LuScSe₄ (P4mm), 1/1 superlattice | r²SCAN | mean atomic volume 21.2 Å³/atom